ωB97M-V/C-PCM//B3LYP-D4 with no outer waters gives the half-cell reaction [Ru(OH)2(H2O)4]⁺ + H⁺ + e⁻ → [Ru(OH)(H2O)5]⁺ in water (remark: the same calculation in ωB97M-V/SMD missed its lab check) an E⁰ vs. standard hydrogen electrode of 0.22 V.
harmonic transition-state theory on r²SCAN+rVV10//rev-vdW-DF2 gives the reaction SiHI* → SiH* + I* on Si-terminated TaSi2(10-12) (remark: the same calculation in rev-vdW-DF2 missed its lab check on barriers) a log10 kf(200 °C) in s⁻¹ of 7.1, a log10 kf(300 °C) in s⁻¹ of 8.0 and a log10 kf(400 °C) in s⁻¹ of 8.7.